DFT results

Sn3ZnO4 [Pmm2], sheet, 2 layers / LDA / cleaving energy 0.4 J/m2
tetragonal TaWO₄ [P-42₁m, No. 113], neutral Ta vacancy (V_{Ta}), supercell of 24 atoms / PBE / electronic density of states near the Fermi level (within about 0.4 eV) 0.409 states/eV per atom
Al2NP [R3m], neutral N interstitial, under +0.75% of biaxial strain in the (0001) plane (on the ordered crystal's own axes), 28-atom cell / PBE (remark: doubtful) / net spin magnetic moment per cell 0.928 μB / highest spin moment of any atom 0.212 μB
orthorhombic GeSc₂SeTe₃(100) [Imm2, No. 44], 8.6 Å thin film / PW91 / CBM depth below vacuum 4.2 eV
monoclinic W₃NbTe₈ [Pm, No. 6] / PET-MAD-S 1.6 (machine-learned potential) (remark: doubtful: it includes the strain energy of another functional's geometry) / heat of formation -0.2 eV per atom
TaMo3S6Se2 [Pm], Cl substituting for S (site 2 of 6), 1 in 12 / PBE (remark: doubtful: it includes the strain energy of another functional's geometry) / substitution energy E_sub -0.4 eV
trigonal ordered Sn₀.₃₇₅Si₀.₁₂₅Ge₀.₅ [P3m1, No. 156] / PBE (remark: doubtful) / electronic density of states near the Fermi level (within about 0.4 eV) 0.163 states/eV per atom
trigonal AlGa₅As₆ [P3m1, No. 156], neutral Al interstitial (Alᵢ), 36-atom host supercell, chemical potentials taken from the elemental phases / PBE+D3(BJ) (remark: doubtful: it includes the strain energy of another functional's geometry) / defect formation enthalpy ΔHf 1.8 eV
rhombohedral Zn₂AsBr(11-20) [R3m, No. 160], 6.1 Å thin film / HSE06 / computed minimum direct energy gap 2.333 eV
Al2SeS [P63mc], sheet, 2 layers / PBE+D3 / computed minimum direct energy gap 2.536 eV
monoclinic Al₃Ga₃NP₅ [Cm, No. 8], neutral antisite Al on the Ga sublattice (Al_{Ga}) (next to 2 N and 2 P), 36-atom host supercell, chemical potentials taken from the elemental phases / PBEsol (remark: doubtful: it includes the strain energy of another functional's geometry) / defect formation enthalpy ΔHf -0.8 eV
monoclinic MoWGeSi₃ [Pm, No. 6] / r²SCAN+rVV10 (remark: doubtful: it includes the strain energy of another functional's geometry) / heat of formation -0.3 eV per atom